2H-MoS2, C(Mo)
functional: r2SCAN+rVV10
Bader charge on C for defect charge state q = -1: -0.27 e
Bader charge on C for defect charge state q = -2: -0.27 e

zinc-blende ZnSe [F-43m], C on Se's site
functional: DFT (r2SCAN)
Bader charge on C for defect charge state q = 0: -1.14 e
Bader charge on C for defect charge state q = -1: -1.23 e
Bader charge on C for defect charge state q = -2: -1.37 e

BN [F-43m, #216], C(i)
functional: DFT (r2SCAN)
Bader charge on C for defect charge state q = +2: 0.36 e
Bader charge on C for defect charge state q = +1: -0.17 e
Bader charge on C for defect charge state q = 0: -0.46 e
Bader charge on C for defect charge state q = -1: -0.93 e
Bader charge on C for defect charge state q = -2: -1.50 e

As2Se3 [C2/m, #12], C(i)
functional: r2SCAN+rVV10
Bader charge on C for defect charge state q = +2: -0.65 e
Bader charge on C for defect charge state q = -2: -1.04 e

tetragonal BaTiO3 [P4mm], C on Ti's site
functional: DFT (r2SCAN)
remark: the perfect host is probably unstable at 0 K; this charge state isn't settled
Bader charge on C for defect charge state q = +3: 2.27 e
Bader charge on C for defect charge state q = 0: 2.29 e

tungstenite (WS2) [P6_3/mmc, #194], C(W)
functional: r2SCAN+rVV10
Bader charge on C for defect charge state q = 0: -0.58 e
Bader charge on C for defect charge state q = -1: -0.57 e

ferroelectric LiTaO3, C(Ta)
functional: DFT (r2SCAN)
Bader charge on C for defect charge state q = +3: 2.33 e
Bader charge on C for defect charge state q = -1: 2.32 e